{"formula": "the reaction NH3* + I* → NH2* + HI* on Mo/N-terminated β-Mo2N(001)", "xc": "harmonic transition-state theory on rev-vdW-DF2", "remark": "this method missed its lab check on barriers", "log10 of the reverse rate constant in s⁻¹ at 300 °C, per site at unit coverages": 10.3}
{"formula": "the reaction TiHNF* → TiHF* + N* on N/Ti-terminated TiN(100)", "xc": "r2SCAN+rVV10//rev-vdW-DF2", "remark": "this method puts whole depositions too far uphill", "energy of reaction with all species adsorbed separately [eV]": 2.98}
{"formula": "La_Hf–V_O complex at the 180° (100) domain wall in orthorhombic Pca2_1 HfO2", "case": "with the tetragonal pattern reversed and the polar layers in register, charge +1, defect at (0, 0, 0) and (-0.25, -0.25, -0.25) of the non-polar parent's cell, 3-fold O site, one defect per 51 Å² of wall, wall moving with oxygen crossing the cation plane", "xc": "LDA on r2SCAN+rVV10 geometries", "remark": "not checked against measurements", "DW migration barrier, defect-free, same wall area [eV]": 0.124}
{"formula": "reduced-density amorphous InGaZnO4 (ρ = 5.24 g cm⁻³)", "case": "Zn atom (bonded to 4 O; 3.27 Å from the defect) at interstitial H (charge -1; as H on metal; nearest metals Zn at 1.6 Å, Zn at 1.8 Å, Zn at 3.3 Å, Ga at 3.4 Å and Ga at 3.7 Å)", "xc": "r2SCAN", "remark": "not checked against measurements; a learned potential made the glass; usually not the lowest form at this charge; without the cell's charged background, about 0.2 eV higher per unit of positive charge; with the core hole its sign may differ", "Zn 1s XPS binding energy shift (initial-state approximation) referenced to the mean of all Zn sites in the defect-free film [eV]": -0.41, "defect-induced initial-state shift in the Zn 1s binding energy of the same atom [eV]": 0.08}
{"formula": "Al(CH3CH(CH2)CH3)2I adsorbed on the Al-terminated Al3Ta(110) surface", "xc": "rev-vdW-DF2", "remark": "some starts fell apart, so it may be short-lived", "shortest Al-Al bond length at the adsorbate/surface interface [Å]": 2.68, "shortest Al-Ta distance (adsorbate Al, surface Ta) [Å]": 2.83, "shortest C-Al distance (adsorbate C, surface Al) [Å]": 2.30, "shortest I-Al distance (adsorbate I, surface Al) [Å]": 2.78, "longest aluminum-carbon bond length in the adsorbate [Å]": 2.19, "largest C-C bond length inside the adsorbate [Å]": 1.55}
{"formula": "the product complex of the gas-phase ligand exchange Nb(N(CH3)2)5 + AlH3 → NbH(N(CH3)2)4 + AlH2(N(CH3)2)", "case": "singlet", "xc": "r2SCAN-D4//ωB97X-D3(BJ)", "remark": "not checked against measurements", "enthalpy at 298 K with respect to the infinitely separated reactants [kJ/mol]": -158.5}
{"formula": "Fe on free-standing graphene with an O_4 divacancy (O substituting rim carbons)", "case": "at its landing site", "xc": "r2SCAN+rVV10", "net Bader charge of Fe [e]": 1.15, "Hirshfeld magnetic moment of Fe [μB]": 3.39, "total magnetic moment [μB]": 4, "minimum Fe–O distance [Å]": 1.88, "minimum Fe–C distance [Å]": 1.95}
{"formula": "breakdown of CCHCH2CCCHC already adsorbed on iridium (111) into CHCCCH2CHC* and adsorbed C", "xc": "harmonic transition-state theory on rev-vdW-DF2", "remark": "this method missed its lab check on barriers", "log10 of the forward rate constant in s⁻¹ at 200 °C": -1.4, "log10 of the forward rate constant in s⁻¹ at 300 °C": 1.2, "log10 of the forward rate constant in s⁻¹ at 400 °C": 3.0, "log10 of the reverse rate constant in s⁻¹ at 300 °C, per site at unit coverages": 1.4}
{"formula": "amorphous HfO2 with 6.7 OH/nm²", "case": "reaction O-H* + AlMe3 → O-AlMe2* + CH4 (AlMe3 = trimethylaluminium), simulation cell cross-section 1.19 nm²", "xc": "ωB97M-V//r2SCAN+rVV10", "remark": "r2SCAN+rVV10 missed its lab check on barriers; one patch of a glass that a learned potential made", "E_TS − E_IS, with the adsorbed state as initial state (IS) [eV]": 0.63, "energy of the transition state with respect to the separated reactants [eV]": -1.12}
{"formula": "single O atom inserted into amorphous WSi2", "case": "in one cell, at the highest saddle of the easiest endless path, with nearby atoms Si 1.76, Si 1.92, W 2.42, W 2.47, W 2.66 Å away, without zero-point energy", "xc": "r2SCAN", "remark": "not checked against measurements; for H in metallic glasses such barriers are mostly above the measured ones; a learned potential made the glass", "E_a per atom for permeation from triplet O2(g) [eV]": -0.33, "activation energy for diffusion Q_d [eV]": 3.06}
{"formula": "clean (110) surface of tungsten", "case": "(cyclopentadienyl)trimethoxohafnium adsorbed on a full inhibitor layer of acetylacetone (enol) (bound by Hacac → C5H7O2* + ½ H2; 2.7 per nm²), in-plane cell area 1.48 nm², pressure of the gas 10 Pa", "xc": "transition-state theory on rev-vdW-DF2//r2SCAN+rVV10", "remark": "not checked against measurements; with estimated vibrations", "log10 θ_eq of the intact molecule at 250 °C, neglecting reactions": -10.1}
{"formula": "4H-SiC", "sg": "#186", "case": "nearest-neighbor As_Si–H_i pair, 4H polytype, charge +1, spin 1/2, on the quasi-cubic site of Si, about Cs symmetry, nucleus: C with 3 Si at 1.89 to 1.90 Å and 1 As at 1.92 Å, 1.92 Å from the atom with the most spin", "xc": "PBEsol on HSE06 geometries", "remark": "this charge is never the stable one", "isotropic HFCC for ¹³C [MHz]": 18.1, "¹³C anisotropic hyperfine parameter b (A∥ = a + 2b) [MHz]": 7.32, "Voronoi atomic spin population ρ [electrons]": 0.074}
{"formula": "Al2O3 layer on the (0001) surface of Al0.25Ga0.75N", "case": "O atom (bonded to 3 Al at 1.81 to 1.97 Å; 3.2 Å into the amorphous Al2O3 from the interface at the N face (000-1) of Al0.25Ga0.75N) in a stack", "xc": "PBEsol ΔSCF on HSE06 geometries", "remark": "atoms' shifts narrowly missed their lab check; one small model of the interface; the glass has partly ordered", "core-level shift (CLS) of O 1s from its mean binding energy at interior sites of the amorphous Al2O3 [eV]": -0.38, "initial-state component of the oxygen 1s chemical shift from the mean peak position inside the amorphous Al2O3 [eV]": -0.16, "O 1s final-state shift vs. the mean BE inside the a-Al2O3 layer [eV]": -0.22}
{"formula": "clean Si(001)-2×1", "case": "reaction Si2H6(g) → Si2H5* + H* (dissociative adsorption; Si2H5 goes to the Ga atom and H to the Si atom) at the two atoms of one dimer (bare Si and bare Ga), 2.36 nm² cell", "xc": "transition-state theory on r2SCAN+rVV10", "remark": "this method missed its lab check on barriers; one fragment hasn't reached its own site", "log10 of the reaction rate per free site in s⁻¹ from the gas at 1 Torr and 400 °C": 2.7, "log10 of the reaction rate per free site in s⁻¹ from the gas at 1 Torr and 600 °C": 2.6, "log10 of the reaction rate per free site in s⁻¹ from the gas at 1 Torr and 800 °C": 2.6, "log10 of the reaction rate per free site in s⁻¹ from the gas at 1 Torr and 1000 °C": 2.6, "log10 of the rate constant in s⁻¹ from the adsorbed state at 400 °C": 8.9, "log10 of the rate constant in s⁻¹ from the adsorbed state at 600 °C": 9.7}
{"formula": "ScAl", "sg": "#221", "case": "O_i center, in equilibrium with O2 at 1 bar, compound phases excluded", "xc": "PBEsol on rescaled r2SCAN geometries", "remark": "not checked against measurements; beyond the dilute limit, so only a formal value", "log10 of the oxygen solubility (atoms per host atom) at 100 °C": 59.6, "log10 of the oxygen solubility (atoms per host atom) at 400 °C": 31.1, "log10 of the oxygen solubility (atoms per host atom) at 800 °C": 18.0}
{"formula": "antipolar orthorhombic (Pbca) ZrO2 with Lu on 3.12% of the cation sites and Nb on 3.12% of the cation sites", "case": "stress-free, one quasi-random Zr30LuNbO64 cell", "xc": "r2SCAN+rVV10", "crystal volume per cation-sublattice site [Å^3]": 33.63}